Q: What does PBEsol give for the (0 1 0) face of Zr4CN3 (C2/m) (8.1 Å thick film)?
A: The work function Φ is 2.86 eV.